{"compound": "Sr3CuAg2As3", "space_group": "R32, no. 155", "system": "-3% biaxial strain in the (10-10) plane, other dimensions held", "method": "PBEsol+D3(BJ)", "density of states within about 0.2 eV of the Fermi level [states/eV per atom]": 0.188}
{"compound": "Si3CSn2", "space_group": "Imm2, no. 44", "system": "-1.5% biaxial strain in the (100) plane", "method": "SCAN", "density of states within about 0.2 eV of the Fermi level [states/eV per atom]": 0.099}
{"compound": "LaAuGe", "space_group": "P-6m2, no. 187", "method": "M06-SX", "density of states within about 0.2 eV of the Fermi level [states/eV per atom]": 0.340, "mean Fermi velocity [10⁵ m/s]": 6.301}
{"compound": "HfNb2Mo", "space_group": "P4/mmm, no. 123", "system": "+1.5% shear strain between [001] and [100]", "method": "optB88-vdW", "density of states within about 0.2 eV of the Fermi level [states/eV per atom]": 1.215, "mean Fermi velocity [10⁵ m/s]": 4.254, "energy relative to the unstrained cell [meV/atom]": 0.567, "shear stress [GPa]": 0.593}
{"compound": "Ba2CoGa", "space_group": "R3m, no. 160", "system": "+1% uniaxial strain along [11-20]", "method": "rev-vdW-DF2", "density of states within about 0.2 eV of the Fermi level [states/eV per atom]": 1.184, "energy relative to the unstrained cell [meV/atom]": 0.096, "uniaxial stress, positive in tension [GPa]": 0.103}
{"compound": "MgLaZn2In", "space_group": "I-4m2, no. 119", "method": "DFT-r2SCAN", "density of states within about 0.2 eV of the Fermi level [states/eV per atom]": 0.513, "Drude plasma energy (mean over directions) [eV]": 4.521, "Drude plasma energy (in the basal plane) [eV]": 4.466, "Drude plasma energy (along c) [eV]": 4.628, "resistivity times mean free path, ρλ (mean over directions) [10⁻¹⁶ Ω m²]": 15.85, "resistivity times mean free path, ρλ (in the basal plane) [10⁻¹⁶ Ω m²]": 16.17}
{"compound": "Ta2W2MoN5", "space_group": "P3m1, no. 156", "system": "+2.4% uniaxial strain along [0001], other dimensions held", "method": "DFT-PBEsol", "density of states within about 0.2 eV of the Fermi level [states/eV per atom]": 0.423, "energy relative to the unstrained cell [meV/atom]": 12.88, "uniaxial stress, positive in tension [GPa]": 16.68}
{"compound": "Zr2AlC", "space_group": "R3m, no. 160", "method": "r²SCAN+SOC", "density of states within about 0.2 eV of the Fermi level [states/eV per atom]": 0.303, "mean Fermi velocity [10⁵ m/s]": 5.236}
{"compound": "Sn2Si3", "space_group": "Imm2, no. 44", "system": "on the lattice of Ge2Si3", "method": "DFT-r2SCAN", "density of states within about 0.2 eV of the Fermi level [states/eV per atom]": 0.076}
{"compound": "NiIn6", "space_group": "P4/mmm, no. 123", "method": "DFT (LDA)", "density of states within about 0.2 eV of the Fermi level [states/eV per atom]": 0.489}
{"compound": "Nb3W", "space_group": "Pm-3n", "system": "+3.38% shear strain between [001] and [110]", "method": "MN12-SX", "density of states within about 0.2 eV of the Fermi level [states/eV per atom]": 0.861}
{"compound": "LaRhGa6", "space_group": "P4/mmm, no. 123", "method": "DFT-r2SCAN", "density of states within about 0.2 eV of the Fermi level [states/eV per atom]": 0.311}
{"compound": "V3N", "space_group": "P6322, no. 182", "method": "DFT-HSE06", "density of states within about 0.2 eV of the Fermi level [states/eV per atom]": 0.743}
{"compound": "Sc3As2S", "space_group": "Immm, no. 71", "system": "at 10 GPa", "method": "r²SCAN+D3(BJ)", "density of states within about 0.2 eV of the Fermi level [states/eV per atom]": 0.256}
{"compound": "AuCu5", "space_group": "P-62m, no. 189", "method": "DFT (LDA)", "density of states within about 0.2 eV of the Fermi level [states/eV per atom]": 0.305}
{"compound": "InAl3P3Bi", "space_group": "P3m1, no. 156", "system": "at 3 GPa", "method": "N12", "density of states within about 0.2 eV of the Fermi level [states/eV per atom]": 0.124}
{"compound": "L21 NbRu2Al", "system": "+0.5% uniaxial strain along [111]", "method": "AM05", "density of states within about 0.2 eV of the Fermi level [states/eV per atom]": 0.083, "energy relative to the unstrained cell [meV/atom]": 0.330, "uniaxial stress, positive in tension [GPa]": 1.539}
{"compound": "Ta2WV", "space_group": "P4/mmm", "method": "DFT-PBEsol", "density of states within about 0.2 eV of the Fermi level [states/eV per atom]": 1.209, "mean Fermi velocity [10⁵ m/s]": 4.863, "shear modulus (Hill average) [GPa]": 64.48, "Young's modulus (Hill average) [GPa]": 176.7, "elastic constant C11 [GPa]": 335.6, "elastic constant C12 [GPa]": 175.8}
{"compound": "W", "space_group": "Pm-3n", "system": "+1.2% biaxial strain in the (110) plane", "method": "MS2", "density of states within about 0.2 eV of the Fermi level [states/eV per atom]": 0.311}
{"compound": "Y3CuAl3Sn2", "space_group": "P-62m, no. 189", "method": "MS2", "density of states within about 0.2 eV of the Fermi level [states/eV per atom]": 0.461}
{"compound": "Ba2AuSb", "space_group": "P4/mmm, no. 123", "method": "rVV10", "density of states within about 0.2 eV of the Fermi level [states/eV per atom]": 0.364, "mean Fermi velocity [10⁵ m/s]": 4.795}
{"compound": "CaRu2As2", "space_group": "I4/mmm, no. 139", "method": "DFT-r2SCAN", "density of states within about 0.2 eV of the Fermi level [states/eV per atom]": 0.275, "Drude plasma energy (mean over directions) [eV]": 3.827, "Drude plasma energy (in the basal plane) [eV]": 3.399, "Drude plasma energy (along c) [eV]": 4.564, "resistivity times mean free path, ρλ (mean over directions) [10⁻¹⁶ Ω m²]": 20.86, "resistivity times mean free path, ρλ (in the basal plane) [10⁻¹⁶ Ω m²]": 25.54}
{"compound": "BaZn2AgGe", "space_group": "I4mm, no. 107", "method": "MS2", "density of states within about 0.2 eV of the Fermi level [states/eV per atom]": 0.392}
{"compound": "CoPtSi", "space_group": "F-43m, no. 216", "system": "on the lattice of IrPtSi", "method": "DFT (LDA)", "density of states within about 0.2 eV of the Fermi level [states/eV per atom]": 0.593, "mean Fermi velocity [10⁵ m/s]": 5.055, "largest spin moment on one atom [μB]": 0.000}
{"compound": "Co5Al4Ge", "space_group": "P4/mmm, no. 123", "method": "DFT-PBEsol", "density of states within about 0.2 eV of the Fermi level [states/eV per atom]": 0.521, "spin polarisation near the Fermi level [%]": 26.70, "shear modulus (Hill average) [GPa]": 97.25, "Young's modulus (Hill average) [GPa]": 249.7, "elastic constant C11 [GPa]": 289.4, "elastic constant C12 [GPa]": 142.3}
{"compound": "Ta2VC", "space_group": "P63/mmc, no. 194", "method": "DFT-PBEsol", "density of states within about 0.2 eV of the Fermi level [states/eV per atom]": 1.056}
{"compound": "Hf2ZrTiN4", "space_group": "P4mm", "method": "DFT-PBEsol", "density of states within about 0.2 eV of the Fermi level [states/eV per atom]": 0.351, "shear modulus (Hill average) [GPa]": 169.2, "Young's modulus (Hill average) [GPa]": 421.5, "elastic constant C11 [GPa]": 498.6, "elastic constant C12 [GPa]": 223.2, "elastic constant C13 [GPa]": 109.8}
{"compound": "TaZr2CN2", "space_group": "I4mm", "method": "DFT-r2SCAN", "density of states within about 0.2 eV of the Fermi level [states/eV per atom]": 0.280, "Drude plasma energy (mean over directions) [eV]": 6.652, "Drude plasma energy (in the basal plane) [eV]": 7.728, "Drude plasma energy (along c) [eV]": 3.648, "resistivity times mean free path, ρλ (mean over directions) [10⁻¹⁶ Ω m²]": 9.620, "resistivity times mean free path, ρλ (in the basal plane) [10⁻¹⁶ Ω m²]": 7.388}
{"compound": "LuP2O4Cl", "space_group": "P4/mmm, no. 123", "method": "DFT-PBEsol", "density of states within about 0.2 eV of the Fermi level [states/eV per atom]": 0.056}
{"compound": "Ta2NiIrPt2Zn2", "space_group": "C222", "system": "+1.6% biaxial strain in the (001) plane", "method": "DFT-PBEsol", "density of states within about 0.2 eV of the Fermi level [states/eV per atom]": 0.618, "energy relative to the unstrained cell [meV/atom]": 9.852, "mean in-plane stress, positive in tension [GPa]": 6.708}
{"compound": "TiFeCoSi", "space_group": "F-43m, no. 216", "method": "vdW-DF-cx", "density of states within about 0.2 eV of the Fermi level [states/eV per atom]": 0.518, "mean Fermi velocity [10⁵ m/s]": 2.136, "spin polarisation near the Fermi level [%]": 92.70, "largest spin moment on one atom [μB]": 0.576}
{"compound": "TiTaCu", "space_group": "P4/nmm", "system": "on the lattice of TiWCu", "method": "optPBE-vdW", "density of states within about 0.2 eV of the Fermi level [states/eV per atom]": 0.911}